Calculated properties

| crystal | case | functional | remark | Cu 2p3/2 core-level binding energy (CLBE, Fermi-level reference, aligned to one measured peak) [eV] | Cu 2p3/2 CLS relative to the substrate component [eV] | initial-state Cu 2p3/2 chemical shift referenced to the substrate signal [eV] | Cu 2p3/2 XPS shift due to final-state effects, measured from the substrate's own peak [eV] |
|---|---|---|---|---|---|---|---|
| bare Cu(111) | surface Cu atom (bonded to 9 Cu, and to C of the adsorbate; 0.2 Å above the adsorbate-free surface's top heavy atom; one of 4 alike) beside intact adsorbed Co2(CO)8, coverage 1.14 per nm² | r²SCAN ΔSCF on r²SCAN+rVV10 geometries | its lab check passed, but had no case like this; at best metastable, as a reacted form is lower | 933.16 | 0.36 | 0.57 | -0.21 |